Computed values

Task: estimate the r²SCAN result for cubic PdPtAgIn in F$\bar{4}$3m.
Answer: 400–700 nm absorption cross section per volume of a sphere in water in the small-particle limit 28 μm²/μm³ and 700–1350 nm absorption cross section per volume of a sphere in water in the small-particle limit 5.1 μm²/μm³

Task: estimate the r²SCAN result for Mg3Ni2Sn in Fd-3m.
Answer: 400–700 nm absorption cross section per volume of a sphere in water in the small-particle limit 15 μm²/μm³ and 700–1350 nm absorption cross section per volume of a sphere in water in the small-particle limit 3.6 μm²/μm³

Q: What does r²SCAN give for NaLi4Cu3F12 in Im-3?
A: The 400–700 nm absorption cross section per volume of a sphere in water in the small-particle limit is 2.8 μm²/μm³ and the 700–1350 nm absorption cross section per volume of a sphere in water in the small-particle limit is 0.71 μm²/μm³.

Q: What does r²SCAN give for monoclinic Sc$_{6}$PSe$_{5}$ in C2/m?
A: The 400–700 nm absorption cross section per volume of a sphere in water in the small-particle limit is 23 μm²/μm³ and the 700–1350 nm absorption cross section per volume of a sphere in water in the small-particle limit is 12 μm²/μm³.

Q: What does r²SCAN give for Ca5Au2Ga in I4/mcm?
A: The 400–700 nm absorption cross section per volume of a sphere in water in the small-particle limit is 44 μm²/μm³ and the 700–1350 nm absorption cross section per volume of a sphere in water in the small-particle limit is 5.8 μm²/μm³.

Task: estimate the r²SCAN result for Sc2Ni2Ga3 in C2/m.
Answer: 400–700 nm absorption cross section per volume of a sphere in water in the small-particle limit 17 μm²/μm³ and 700–1350 nm absorption cross section per volume of a sphere in water in the small-particle limit 6.1 μm²/μm³

Task: estimate the r²SCAN result for orthorhombic Ni$_{4}$GaSi in Pmc2$_{1}$.
Answer: 400–700 nm absorption cross section per volume of a sphere in water in the small-particle limit 21 μm²/μm³ and 700–1350 nm absorption cross section per volume of a sphere in water in the small-particle limit 4.6 μm²/μm³

Q: What does r²SCAN give for Zr4AlC2Se in P-6m2?
A: The 400–700 nm absorption cross section per volume of a sphere in water in the small-particle limit is 16 μm²/μm³ and the 700–1350 nm absorption cross section per volume of a sphere in water in the small-particle limit is 5.9 μm²/μm³.

Task: estimate the r²SCAN result for tetragonal Pt$_{6}$ZnGa in P4/mmm.
Answer: 400–700 nm absorption cross section per volume of a sphere in water in the small-particle limit 11 μm²/μm³ and 700–1350 nm absorption cross section per volume of a sphere in water in the small-particle limit 4.8 μm²/μm³

Task: estimate the r²SCAN result for monoclinic Sc$_{2}$Pd$_{2}$Ga in C2/c.
Answer: 400–700 nm absorption cross section per volume of a sphere in water in the small-particle limit 20 μm²/μm³ and 700–1350 nm absorption cross section per volume of a sphere in water in the small-particle limit 5.3 μm²/μm³

Task: estimate the r2SCAN+rVV10 result for monoclinic Nb$_{2}$MoSe$_{6}$ in C2/m.
Answer: 400–700 nm absorption cross section per volume of a sphere in water in the small-particle limit 11 μm²/μm³ and 700–1350 nm absorption cross section per volume of a sphere in water in the small-particle limit 5.2 μm²/μm³

Task: estimate the r²SCAN result for monoclinic ScMgZn$_{11}$ in C2/m.
Answer: 400–700 nm absorption cross section per volume of a sphere in water in the small-particle limit 8.1 μm²/μm³ and 700–1350 nm absorption cross section per volume of a sphere in water in the small-particle limit 3.6 μm²/μm³

Q: What does r²SCAN give for Sc2TaRu3 in Cmmm?
A: The 400–700 nm absorption cross section per volume of a sphere in water in the small-particle limit is 9.8 μm²/μm³ and the 700–1350 nm absorption cross section per volume of a sphere in water in the small-particle limit is 5.4 μm²/μm³.

Q: What does r²SCAN give for TbS in Fm-3m?
A: The 400–700 nm absorption cross section per volume of a sphere in water in the small-particle limit is 69 μm²/μm³ and the 700–1350 nm absorption cross section per volume of a sphere in water in the small-particle limit is 1.7 μm²/μm³.

Task: estimate the r2SCAN+rVV10 result for tetragonal CaCuBi$_{2}$ in P4/nmm.
Answer: 400–700 nm absorption cross section per volume of a sphere in water in the small-particle limit 20 μm²/μm³ and 700–1350 nm absorption cross section per volume of a sphere in water in the small-particle limit 6.1 μm²/μm³

Q: What does r²SCAN give for tetragonal ScHfIn in I4mm?
A: The 400–700 nm absorption cross section per volume of a sphere in water in the small-particle limit is 13 μm²/μm³ and the 700–1350 nm absorption cross section per volume of a sphere in water in the small-particle limit is 5.2 μm²/μm³.

Task: estimate the r²SCAN result for hexagonal La$_{3}$Ni$_{2}$PdSn$_{3}$ in P$\bar{6}$2m.
Answer: 400–700 nm absorption cross section per volume of a sphere in water in the small-particle limit 13 μm²/μm³ and 700–1350 nm absorption cross section per volume of a sphere in water in the small-particle limit 3.8 μm²/μm³

Q: What does r²SCAN give for rhombohedral Sc$_{3}$Hf$_{3}$NbN$_{8}$ in R$\bar{3}$m?
A: The 400–700 nm absorption cross section per volume of a sphere in water in the small-particle limit is 7.5 μm²/μm³ and the 700–1350 nm absorption cross section per volume of a sphere in water in the small-particle limit is 28 μm²/μm³.

Task: estimate the r²SCAN result for HfPdCuAl in P-6m2.
Answer: 400–700 nm absorption cross section per volume of a sphere in water in the small-particle limit 15 μm²/μm³ and 700–1350 nm absorption cross section per volume of a sphere in water in the small-particle limit 8.1 μm²/μm³

Q: What does r2SCAN+rVV10 give for Mg3InSe4 in P-43m?
A: The 400–700 nm absorption cross section per volume of a sphere in water in the small-particle limit is 4.6 μm²/μm³ and the 700–1350 nm absorption cross section per volume of a sphere in water in the small-particle limit is 3.4 μm²/μm³.

Task: estimate the r²SCAN result for orthorhombic La$_{2}$PtZn in Amm2.
Answer: 400–700 nm absorption cross section per volume of a sphere in water in the small-particle limit 26 μm²/μm³ and 700–1350 nm absorption cross section per volume of a sphere in water in the small-particle limit 5.3 μm²/μm³

Q: What does r²SCAN give for orthorhombic Sc$_{2}$InN in Cmcm?
A: The 400–700 nm absorption cross section per volume of a sphere in water in the small-particle limit is 15 μm²/μm³ and the 700–1350 nm absorption cross section per volume of a sphere in water in the small-particle limit is 6.7 μm²/μm³.

Task: estimate the r²SCAN result for orthorhombic MoNi$_{2}$Pd in Pmmm.
Answer: 400–700 nm absorption cross section per volume of a sphere in water in the small-particle limit 7.9 μm²/μm³ and 700–1350 nm absorption cross section per volume of a sphere in water in the small-particle limit 3.1 μm²/μm³

Task: estimate the r²SCAN result for LaCeVN4 in Cmcm.
Answer: 400–700 nm absorption cross section per volume of a sphere in water in the small-particle limit 12 μm²/μm³ and 700–1350 nm absorption cross section per volume of a sphere in water in the small-particle limit 3.3 μm²/μm³